Simulation summary

When a Ga–Mg defect pair (Ga_Zn–Mg_Zn) in zincite (ZnO) is calculated with HSE06, the binding energy (positive if they attract) (Ga_Zn(+1) + Mg_Zn(0) → Ga_Zn–Mg_Zn(+1)) is -0.01 eV.